Formula & Symmetry & Case & Method & Remark & Result \\
\hline
interstitial fluorine just below the silicon-terminated (110) surface of Mo$_{3}$Si & - & the most weakly bound atom of an adsorbed layer of 10.3 F atoms/nm² (7 per cell), with the others left on the surface, most stable site 2.15 to 4.3 Å deep & rev-vdW-DF2 & this method missed its lab check on pure metals; reference state: metastable, as a structure with another adatom moved lies lower & energy with respect to surface-adsorbed F 4.59 eV \\
zinc blende CSi & - & Si self-interstitial, 3C polytype, charge 0, C2v symmetry, local vibrational mode: the 3rd highest of 4, mostly of atoms other than the defect's Si, in a phonon gap & RPBE at r²SCAN's lattice & its lab check passed, but had no case like this & harmonic vibrational frequency 685 1/cm \\
amorphous GeSe network & - & reaction Ge-Ge + CH3OH → Ge-OCH3 + H-Ge of one molecule with one Ge-Ge bond, at one 2.47 Å bond picked as typical, with the attacked Ge bonded to 2 Se and 2 Ge, and the leaving Ge to 2 Se and 2 Ge at angles of 91°, 102° and 151° to the bond & transition-state theory on r²SCAN+rVV10 & not checked against measurements; a learned potential made the glass; no tunnelling or back reaction & log10 prefactor (s⁻¹, incl. ZPE term, 900 °C) 13.1 \\
BN in the cubic F-43m structure with 3.12% of the N atoms replaced by C (2.7×10²¹ cm⁻³) & - & periodic array of neutral dopants, at the undoped r2SCAN lattice, site symmetry -43m, no spin-orbit coupling & HSE06 on r²SCAN geometries & not checked against measurements; another form is close in energy, and other methods may prefer it & conduction band edge shift ΔE$_{c}$ on doping (lowest split level) 0.083 eV; Bloch spectral weight of the lowest-lying level of the split CB edge 67 %; doping-induced shift of the second-lowest level of the split conduction band edge 0.193 eV; spectral weight of the second-lowest CBM-derived level 33 % \\
interstitial hydrogen near the interface between HfO$_{2}$ and Si(001) & - & 0.1 Å into the amorphous HfO2 from interface 2, the lower (001) face of Si against HfO2, bonded to 2 Si at charge +1, bonded to 1 Si at charge -1 & HSE06 hybrid DFT & one site in one model & net spin moment of the cell at charge +1 0.00 Bohr magnetons; shortest interatomic distance from the H atom to a bonded neighbour, Si, charge state +1 1.598 angstrom; partial charge of the hydrogen atom from intrinsic atomic orbitals, charge state +1 -0.15 e \\
antipolar orthorhombic (Pbca) HfO2 with Tb on 6.25% of the cation sites and compensating vacancies on 1.56% of the O sites & - & stress-free, one quasi-random Hf30Tb2O63 cell & DFT-LDA & not checked against measurements & energy relative to the polar o-phase (Pca2_1) -10.8 meV per formula unit \\
alpha-quartz O$_{2}$Si & - & oxygen–silicon divacancy, in its lowest form at each charge & r2SCAN meta-GGA & depends on the cell's size; not checked against measurements & algebraically smallest eigenvalue of P$_{ij}$, the elastic dipole tensor, in the 0 charge state (positive if the crystal expands) -30.0 eV; P$_{2}$ (q = 0), elastic dipole tensor eigenvalue with P$_{1}$ ≤ P$_{2}$ ≤ P$_{3}$ (positive for expansion) -4.9 eV; largest principal value of the elastic dipole tensor in charge state 0 (positive for lattice expansion) 13.6 eV \\
Ruddlesden–Popper (RP) compound Ba$_{4}$Zr$_{3}$O$_{10}$ & - & (001) film at 0% biaxial strain, space group I4/mmm, the ideal Ruddlesden-Popper cell's axes a ≤ b & PBEsol on r²SCAN+rVV10 geometries & not checked against measurements & avg. Ba Born effective charge (BEC, aa component) 2.65 e; mean Born effective charge Z*$_{bb}$ of Ba 2.65 e; Born effective charge along c averaged over all Ba ions 2.88 e; avg. Zr Born effective charge (BEC, aa component) 6.02 e; mean Born effective charge Z*$_{bb}$ of Zr 6.02 e; Born effective charge along c averaged over all Zr ions 5.70 e \\
clean platinum (111) surface & - & ordered monolayer of the amine C18H39N (R-NH2 → RNH2*, R = octadecyl) & optB88-vdW on rev-vdW-DF2 geometries & not checked against measurements; a small difference, which magnifies errors & differential reaction energy per molecule from 3.75 to 4.28 molecules/nm² (negative = favorable) -2.3 eV; differential reaction energy per molecule from 4.28 to 5.00 molecules/nm² (negative = favorable) -2.0 eV \\
fifth transition state in the aqueous cleavage of the B-N bond of B(NH2)2-NHB(NH2)2 (a cluster model of boron nitride) by acid hydrolysis with H3O⁺ & - & 3 further explicit waters, etchant at 1 mol/L, associative path; at this point: H transfer & ωB97M-V/SMD//B3LYP-D4 & - & WBI(B–N_leaving) 0.68; partial charge on the central B from IAO population analysis 0.82 e; IAO partial charge of the leaving nitrogen atom -0.69 e \\
hydroxyl-covered β-Ga$_{2}$O$_{3}$(010) surface bearing 5.8 terminal and 5.8 bridging OH groups nm⁻² & - & reaction OH* + tBuOH → OtBu* + H2O (surface group's replacement), 1.37 nm² cell & r²SCAN+rVV10 & - & new Ga-O bond length in the product 1.85 angstrom \\
a single C adatom on Au(100) & - & - & transition-state theory on RPBE with r²SCAN+rVV10's prefactor & the same calculation in r2SCAN+rVV10 missed its lab check on barriers & per-path rate constant for hopping in the lowest-barrier direction at 25 °C 86000 s⁻¹; per-path rate constant for hopping in the lowest-barrier direction at 100 °C 3.1e+06 s⁻¹; per-path rate constant for hopping in the lowest-barrier direction at 250 °C 1.8e+08 s⁻¹; per-path rate constant for hopping in the lowest-barrier direction at 400 °C 1.8e+09 s⁻¹ \\
N-site-doped AlN (P63mc, [Se]/([Se]+[N]) = 2.78%, N_Se = 1.3×10²¹ cm⁻³) & - & periodic array of neutral dopants, at the undoped r2SCAN lattice, site symmetry m, no spin-orbit coupling & HSE06 on r²SCAN geometries & not checked against measurements & shift of the lowest majority-spin component of the split CBM relative to the undoped CBM -1.616 eV; percentage spectral weight in the lowest-lying majority-spin level of the split conduction band bottom 14 %; doping-induced shift of the second-lowest majority-spin CBM sublevel 0.059 eV; spectral weight of the second-lowest CBM-derived level (majority spin) 74 % \\
In-Ga-Zn oxide (amorphous, 2:1:3 metal atomic ratio) & - & H atom (of a hydroxyl; nearest O at 0.985 and 1.61 Å; its O has Zn at 2.05 Å (which has 5 O), Zn at 2.06 Å (5 O), In at 2.21 Å (6 O)) at interstitial H (charge -1; as a hydroxyl; nearest metals In at 2.3 Å, In at 2.5 Å, Zn at 2.5 Å, Zn at 2.6 Å and Zn at 2.7 Å) & r2SCAN meta-GGA & such values missed their lab check, which had only other elements; a learned potential made the glass; metals trap two of the electrons, and in HSE06 such forms are almost never as stable as charge +1 & ²H quadrupole coupling C_Q (eQV_zz/h) 0.214 MHz; asymmetry η$_{Q}$ of the quadrupole coupling tensor 0.06 \\
(001)-(2×1) surface of Ge, clean away from the reaction site & - & reaction PHC(CH3)3* → PC(CH3)3* + H* (decomposition of an adsorbed fragment; the group's H moves to a surface Ge atom that is bonded to its site, and its P atom bonds to a surface Ge atom that is bonded to its site) at neighbouring atoms of two dimers in one row (Ge-PHC(CH3)3 and Ge-H), 2.56 nm² cell & transition-state theory on rev-vdW-DF2//r²SCAN+rVV10 & r2SCAN+rVV10 missed its lab check on barriers & log10 of the rate coefficient for crossing the barrier, in s⁻¹, at 300 °C 6.3; log10 of the rate coefficient for crossing the barrier, in s⁻¹, at 400 °C 7.3; log10 of the rate coefficient for crossing the barrier, in s⁻¹, at 500 °C 8.0 \\
P21/c Hf$_{0.5}$Zr$_{0.5}$O$_{2}$ with N and F substituting for 1.56% and 1.56% of the anions respectively & - & stress-free, one quasi-random Hf16Zr16O62NF cell & HSE06 on r²SCAN+rVV10 geometries & not checked against measurements & calculated VBM–CBM gap (counting any defect levels) 5.06 eV \\
ordered Hf$_{0.5}$Zr$_{0.5}$O$_{2}$ & Pc & Sr-for-Hf substitution adjacent to a Ti-for-Hf substitution, polar orthorhombic phase, Hf and Zr in alternate (001) planes, charge -1, spin 1/2, about C1 symmetry, nucleus: O with 1 O at 2.07 Å, 1 Hf at 2.08 Å, 1 Zr at 2.10 Å and 1 Sr at 2.33 Å, with the most spin & DD-PBE0 on HSE06 geometries & this charge is never the stable one & isotropic ¹⁷O hyperfine constant A$_{iso}$ -52.1 MHz; axial component of the ¹⁷O hyperfine tensor, (A∥ − A$_{iso}$)/2 -93.7 MHz; C$_{Q}$(¹⁷O) -9.61 MHz; net spin within the atom's Voronoi cell 0.579 electrons \\
monoclinic ZrO2 & P21/c & Ca on Zr's site next to Si on Zr's site, charge -1, spin 1/2, about C1 symmetry, nucleus: O with 1 Si at 1.69 Å, 1 Zr at 2.16 Å and 1 Ca at 2.61 Å, 2.13 Å from the atom with the most spin & DD-PBE0 on HSE06 geometries & this charge is never the stable one & isotropic ¹⁷O hyperfine constant A$_{iso}$ -69.3 MHz; axial component of the ¹⁷O hyperfine tensor, (A∥ − A$_{iso}$)/2 -53.1 MHz; C$_{Q}$(¹⁷O) 5.88 MHz; net spin within the atom's Voronoi cell 0.318 electrons \\
reactant complex of the gas-phase abstraction Rh(EtCp)(CO)2 + O → Rh(cyclo[C(CH2CH2)CHCHCHCH])(CO)2 + OH & - & triplet & ωB97M-V//ωB97X-D3(BJ) & not checked against measurements & enthalpy change from the free reactants at 298 K -63.5 kJ/mol \\
reaction Al(MeCp)I2* → Al(MeCp)I* + I* on Al-terminated D023-ZrAl3(110) & - & - & optB88-vdW//rev-vdW-DF2 & the same calculation in rev-vdW-DF2 missed its lab check & reaction barrier measured from the adsorbed reactant 0.10 eV; TS energy vs. gas-phase reactant -2.41 eV \\
dissociation of adsorbed Ru(dmpd)2 into adsorbed Ru(CH$_{3}$C(CH$_{2}$)CHC(CH$_{2}$)CH$_{2}$)(dmpd) and adsorbed H on Ru(10-15) carrying 5.9 preadsorbed CO per nm² & - & 1.69 nm² cell, dmpd: 2,4-dimethylpentadienyl & r²SCAN+rVV10//rev-vdW-DF2 & the same calculation in rev-vdW-DF2 missed its lab check on clean surfaces' barriers; it binds differently on the clean surface & transition-state energy relative to that on the clean surface, both referenced to the gas phase 0.84 eV \\
Ru in place of one Ti atom 1.3 Å below the Si-terminated C49-TiSi2(021) surface & - & axes a < c < b & r²SCAN+rVV10 on rescaled rev-vdW-DF2 geometries & the same calculation in rev-vdW-DF2 missed its lab check on pure metals; the real surface would probably be partly covered by its own adatoms & formation energy of substitutional Ru on the Ti site (referenced to the elemental solids) 1.18 eV; ΔE$_{seg}$ (this site minus the equivalent site at 4.5 Å depth) -0.69 eV \\
In-Ga-Zn oxide (amorphous, 3:1:1 metal atomic ratio) & - & O atom (neighbours Zn at 2.06 Å (which has 4 O), In at 2.14 Å (6 O), In at 2.20 Å (5 O), In at 2.22 Å (5 O); 2.68 Å from the defect) at an O vacancy (charge +2; the missing O was bonded to 2 In and 2 Zn; nearest metals Zn at 2.2 Å, In at 2.5 Å, Zn at 2.6 Å, In at 2.7 Å and Zn at 3.6 Å), 1 eV broadening, energy scale calibrated to ZnO's measured peak & r²SCAN with half a core hole & not checked against measurements; a learned potential made the glass & O K-edge absorption cross section at the 1st of 3 peaks 1.25 Mb; O K-edge XAS intensity at the top of peak 2 of 3 (as a cross section) 0.81 Mb; O K-edge absorption cross section at the 3rd of 3 peaks 0.99 Mb \\
inward diffusion of C at the Al-terminated γ-TiAl(110) surface & - & indices of the four-atom cell, 1.5 C atoms/nm², from its most stable site up to 2.15 Å deep to that 2.15 to 5 Å deep & RPBE + harmonic transition-state theory on rescaled rev-vdW-DF2 geometries and vibrations & not checked against measurements; a whole plane shifted sideways, so it may depend on the slab's size & decimal logarithm of the rate constant k in reciprocal seconds at 200 °C -13.0; decimal logarithm of the rate constant k in reciprocal seconds at 300 °C -8.4; decimal logarithm of the rate constant k in reciprocal seconds at 400 °C -5.2 \\